Simulation summary

Within PET-OMat-S (machine-learned potential), V2TiReS8 (Amm2) (remark: doubtful: it includes the strain energy of another functional's geometry) is found to have an energy relative to the Pmm2 ordering with 57% unlike pairs of -11.84 meV per atom.
Within MS-PBEl, Mg3ZnSeS2Te (C2, no. 5) (remark: doubtful: it includes the strain energy of another functional's geometry) is found to have an energy relative to the Pmm2 ordering with 57% unlike pairs of -2.815 meV per atom.